Calculated properties

DFT-HSE06 gives ZnAu2SiTe4 [No. 82] a theoretical band gap E_g of 0.6 eV. DD-r2SCANH with spin-orbit coupling gives Zn2HfSe4 [No. 82] a theoretical band gap E_g of 2.9 eV. DFT-HSE06 predicts that Ca3SiO4I2 [No. 2] has a theoretical band gap E_g of 4.8 eV. DFT-HSE06 predicts that ordered Mg0.25Hg0.75Te [No. 215] has a theoretical band gap E_g of 0.8 eV. DFT-HSE06 predicts that TlNbSe3 [Pnma] has a theoretical band gap E_g of 0.5 eV. an optimally tuned hybrid with spin-orbit coupling gives ZnBeTe2 [No. 115] a theoretical band gap E_g of 2.6 eV. r2SCAN+U gives Cu3CdSi4O12 [No. 204] a theoretical band gap E_g of 2.2 eV. DFT-r2SCAN predicts that CuPdAl2O4 [No. 166] has a theoretical band gap E_g of 0.0 eV.